Calculations on a hydrogen–lanthanum defect pair (H_{i}–La_{Hf}) in monoclinic hafnium dioxide (P2_1/c, #14) (charge +1, spin 1/2, about C1 symmetry, nucleus: Hf with 7 O at 2.02 to 2.47 Å, 2.05 Å from the atom with the most spin) with HSE (remark: the isotropic part lacks core polarization) yield an isotropic ¹⁷⁷Hf hyperfine coupling a of -22.5 MHz and an axial ¹⁷⁷Hf hyperfine coupling b (A∥ = a + 2b) of -0.98 MHz.
Calculations on a hafnium vacancy defect (Vac_{Hf}) in hafnon (hafnium(IV) silicate) (charge +2, spin 1, about C2 symmetry, nucleus: Hf with 8 O at 2.11 to 2.29 Å, 4.23 Å from the atom with the most spin, mean of 2 alike) with HSE (remark: the state is in doubt; the isotropic part lacks core polarization) yield an isotropic ¹⁷⁷Hf hyperfine coupling a of -0.61 MHz and an axial ¹⁷⁷Hf hyperfine coupling b (A∥ = a + 2b) of 0.06 MHz.